With harmonic transition-state theory on r2SCAN+rVV10//rev-vdW-DF2, we obtain for the reaction Cu(hfac)(vtms)* → Cu(vtms)* + hfac* on Al/Cu-terminated η2-CuAl(001) (axes b < c < a) (hfac: hexafluoroacetylacetonate, vtms: vinyltrimethylsilane, SiC5H12) (remark: the same calculation in rev-vdW-DF2 missed its lab check on barriers; it probably has a faster way to split) a log10 of the forward rate constant in s⁻¹ (200 °C) of 7.6, a log10 of the forward rate constant in s⁻¹ (300 °C) of 8.4, a log10 of the forward rate constant in s⁻¹ (400 °C) of 9.1, a log10 of the backward rate constant in s⁻¹ (300 °C, per site at unit coverages) of 5.9 and a log10 of the reaction probability per collision from the gas (300 °C) of 0.0.

Calculations on the bond-breaking step RhF6* → RhF5* + fluorine adatom on rhodium (111) with a preadsorbed NH density of 6.0 nm⁻² (cell cross-section 1.01 nm^2) with harmonic transition-state theory on rev-vdW-DF2 (remark: this method missed its lab check on clean surfaces' barriers; the layer rearranges into a higher form than its reference, and a lower one may exist; may be too fast, as any rise to the separated fragments isn't counted) yield a log10 of the forward rate constant in s⁻¹ (200 °C) of 5.3, a log10 of the forward rate constant in s⁻¹ (300 °C) of 6.5 and a log10 of the forward rate constant in s⁻¹ (400 °C) of 7.4.

With harmonic transition-state theory on optB88-vdW//rev-vdW-DF2, we obtain for the dissociation of adsorbed SiH2I to adsorbed SiHI and H on Sc/Si-terminated ScSi(010) (unit cell with c < a < b) (remark: the same calculation in rev-vdW-DF2 missed its lab check on barriers; a bond is so stretched that an adsorbate may be little more than its pieces; the barrier may be far too high, as the path may not begin at the reactant's lowest pose; only an estimate, as no saddle converged; a reactant or product has no intact minimum) a log10 of the forward rate constant in s⁻¹ (200 °C) of 10.2, a log10 of the forward rate constant in s⁻¹ (300 °C) of 10.7 and a log10 of the forward rate constant in s⁻¹ (400 °C) of 11.1.

With harmonic transition-state theory on optB88-vdW//rev-vdW-DF2, we obtain for the reaction Al(acac)I* → Al(acac)* + I* on Al-terminated NiAl(100) (acac: acetylacetonate) (remark: the same calculation in rev-vdW-DF2 missed its lab check on barriers; close to its periodic image, so may depend on the cell's size) a log10 of the forward rate constant in s⁻¹ (200 °C) of 7.4, a log10 of the forward rate constant in s⁻¹ (300 °C) of 8.4, a log10 of the forward rate constant in s⁻¹ (400 °C) of 9.1 and a log10 of the backward rate constant in s⁻¹ (300 °C, per site at unit coverages) of 10.6.

With harmonic transition-state theory on optB88-vdW//rev-vdW-DF2, we obtain for CH3OH(ads) → CH3(ads) + OH(ads) on O-covered Mo(110), initial O coverage 10.7 atoms nm⁻² (cell cross-section 1.12 nm^2) (remark: the same calculation in rev-vdW-DF2 missed its lab check on clean surfaces' barriers; the layer has a lower arrangement that the search missed) a log10 of the forward rate constant in s⁻¹ (200 °C) of 1.0, a log10 of the forward rate constant in s⁻¹ (300 °C) of 3.2, a log10 of the forward rate constant in s⁻¹ (400 °C) of 4.8, a log10 of the backward rate constant in s⁻¹ (300 °C, per site at unit coverages) of -7.8 and a log10 of the reaction probability per collision from the gas (300 °C, if the layer doesn't block it) of -4.2.

Calculations on the elementary step CH3CH(CH3)OH* → CH3C(CH3)OH* + H* on Ru(0001) precovered with 1.9 cyclopentadienyl groups per nm² (cell cross-section 1.59 nm^2) with harmonic transition-state theory on rev-vdW-DF2 (remark: this method missed its lab check on clean surfaces' barriers; may be too fast, as any rise to the separated fragments isn't counted) yield a log10 of the forward rate constant in s⁻¹ (200 °C) of 3.8, a log10 of the forward rate constant in s⁻¹ (300 °C) of 5.3 and a log10 of the forward rate constant in s⁻¹ (400 °C) of 6.3.

With harmonic transition-state theory on r2SCAN+rVV10//rev-vdW-DF2, we obtain for the dissociation of adsorbed SiH2I2 into adsorbed SiHI2 and adsorbed H on the Si-terminated (011) surface of IrSi (b < a < c setting) precovered with 19.1 Ir per nm² (cell cross-section 1.57 nm^2) (remark: the same calculation in rev-vdW-DF2 missed its lab check on clean surfaces' barriers; it may split as it lands; the saddle has no imaginary mode on a rigid slab; the surface itself rearranges) a log10 of the forward rate constant in s⁻¹ (200 °C) of 9.9, a log10 of the forward rate constant in s⁻¹ (300 °C) of 10.3 and a log10 of the forward rate constant in s⁻¹ (400 °C) of 10.6.

With harmonic transition-state theory on optB88-vdW//rev-vdW-DF2, we obtain for the reaction CHCCHCO* → CHCCH* + CO* on Al/Ru-terminated RuAl(110) (remark: the same calculation in rev-vdW-DF2 missed its lab check on barriers) a log10 of the forward rate constant in s⁻¹ (200 °C) of 6.3, a log10 of the forward rate constant in s⁻¹ (300 °C) of 7.6, a log10 of the forward rate constant in s⁻¹ (400 °C) of 8.5, a log10 of the backward rate constant in s⁻¹ (300 °C, per site at unit coverages) of 3.8 and a log10 of the reaction probability per collision from the gas (300 °C) of 0.0.

With harmonic transition-state theory on rev-vdW-DF2, we obtain for the reaction Sc(Me-amd)Cp2* → Sc(cyclo[CCHCHCHCH])(Me-amd)(Cp)* + H* on Al/Sc-terminated Al3Sc(111) precovered with 6.9 CH3 per nm² (2.03 nm² cell, Me-amd: N,N'-dimethylacetamidinate) (remark: this method missed its lab check on clean surfaces' barriers; may be too fast, as any rise to the separated fragments isn't counted) a log10 of the forward rate constant in s⁻¹ (200 °C) of -6.2, a log10 of the forward rate constant in s⁻¹ (300 °C) of -2.9, a log10 of the forward rate constant in s⁻¹ (400 °C) of -0.5 and a log10 of the reaction probability per collision from the gas (300 °C, if the layer doesn't block it) of -16.4.

With harmonic transition-state theory on RPBE//rev-vdW-DF2, we obtain for the reaction Ir(MeCp)(chd)* → Ir(cyclo[CH2CHCHCHCHCH])(MeCp)* + H* on Ir(211) precovered with 5.5 H per nm² (1.82 nm² cell, chd: 1,3-cyclohexadiene) (remark: an adsorbate's ring lies on the surface, and has nearly left its metal; may be too fast, as any rise to the separated fragments isn't counted) a log10 of the forward rate constant in s⁻¹ (200 °C) of 7.0, a log10 of the forward rate constant in s⁻¹ (300 °C) of 8.1 and a log10 of the forward rate constant in s⁻¹ (400 °C) of 8.8.

With harmonic transition-state theory on RPBE//rev-vdW-DF2, we obtain for the reaction Ni(CH2CHCH)* → Ni* + CH2CHCH* on Ni/Si-terminated NiSi(010) (axes b < a < c) a log10 of the forward rate constant in s⁻¹ (200 °C) of 4.5, a log10 of the forward rate constant in s⁻¹ (300 °C) of 6.0, a log10 of the forward rate constant in s⁻¹ (400 °C) of 7.0 and a log10 of the backward rate constant in s⁻¹ (300 °C, per site at unit coverages) of 6.7.

Calculations on the reaction AlH(MeCp)* → AlH* + (MeCp)* on Al-terminated D023-ZrAl3(110) with harmonic transition-state theory on optB88-vdW//rev-vdW-DF2 (remark: the same calculation in rev-vdW-DF2 missed its lab check on barriers) yield a log10 of the forward rate constant in s⁻¹ (200 °C) of 7.4, a log10 of the forward rate constant in s⁻¹ (300 °C) of 8.4, a log10 of the forward rate constant in s⁻¹ (400 °C) of 9.1 and a log10 of the backward rate constant in s⁻¹ (300 °C, per site at unit coverages) of 9.6.